Calculated properties

Q: What does r²SCAN+rVV10//rev-vdW-DF2 give for the reaction Mo(N(CH3)2)* → Mo(CH3NCH2)* + H* on Si-terminated hexagonal MoSi2(10-11) (remark: the same calculation in rev-vdW-DF2 missed its lab check; the surface itself rearranges; the barrier may be too low, as DFT didn't follow the whole path)?
A: The barrier height from the adsorbed reactant to the transition state is 0.79 eV.

Task: estimate the rev-vdW-DF2 result for CH$_3$C(O)$_2$CHC(CH$_3$)O* → acac* + O* on the Ru(10$\bar{1}$5) surface (acac: acetylacetonate) (remark: this method missed its lab check).
Answer: barrier height from the adsorbed reactant to the transition state 0.55 eV